Computed values

With r2SCAN meta-GGA, we obtain for Ba$_3$In$_2$P$_4$O$_{16}$ in P2$_1$/c a specific heat at constant volume at 298 K of 0.420 J g⁻¹ K⁻¹.
With r2SCAN meta-GGA, we obtain for PdMg$_6$O$_8$ in Fm$\bar{3}$m a specific heat at constant volume at 298 K of 0.721 J g⁻¹ K⁻¹.
With r2SCAN meta-GGA, we obtain for Ba$_7$SnB$_6$O$_{18}$ in R$\bar{3}$ a specific heat at constant volume at 298 K of 0.388 J g⁻¹ K⁻¹.
With r2SCAN meta-GGA, we obtain for Ga$_2$Cu$_2$SeS$_3$ in C2 a specific heat at constant volume at 298 K of 0.411 J g⁻¹ K⁻¹.
Calculations on Zn4B6O12Se in I-43m with r2SCAN meta-GGA yield a specific heat at constant volume at 298 K of 0.553 J g⁻¹ K⁻¹.
Calculations on hexagonal elpasolite CrNaCs$_2$F$_6$ with r²SCAN+U yield a specific heat at constant volume at 298 K of 0.481 J g⁻¹ K⁻¹.
With r²SCAN+rVV10, we obtain for AgYCaTe$_3$ in Pnma a specific heat at constant volume at 298 K of 0.235 J g⁻¹ K⁻¹.
With r²SCAN+U, we obtain for FeSrF$_4$ in I4/mcm a specific heat at constant volume at 298 K of 0.605 J g⁻¹ K⁻¹.
With r2SCAN meta-GGA, we obtain for BaCuSF in P4/nmm a specific heat at constant volume at 298 K of 0.373 J g⁻¹ K⁻¹.
Calculations on NiVP$_2$O$_8$ in P2$_1$/m with r²SCAN+U yield a specific heat at constant volume at 298 K of 0.644 J g⁻¹ K⁻¹.
Calculations on ScNb$_3$P$_6$O$_{24}$ in R3 with r2SCAN meta-GGA yield a specific heat at constant volume at 298 K of 0.609 J g⁻¹ K⁻¹.
With r2SCAN meta-GGA, we obtain for InAlB$_2$O$_6$ in R$\bar{3}$ a specific heat at constant volume at 298 K of 0.570 J g⁻¹ K⁻¹.
Calculations on wolframite-type TaScO$_4$ with r2SCAN meta-GGA yield a specific heat at constant volume at 298 K of 0.385 J g⁻¹ K⁻¹.
Calculations on GeSi$_3$O$_8$ in P3$_2$21 with r2SCAN meta-GGA yield a specific heat at constant volume at 298 K of 0.645 J g⁻¹ K⁻¹.
Calculations on ZrCu$_2$Te$_2$S in C2/m with r2SCAN meta-GGA yield a specific heat at constant volume at 298 K of 0.280 J g⁻¹ K⁻¹.
Calculations on FeSrP$_2$O$_7$ in P2$_1$/c with r²SCAN+U yield a specific heat at constant volume at 298 K of 0.577 J g⁻¹ K⁻¹.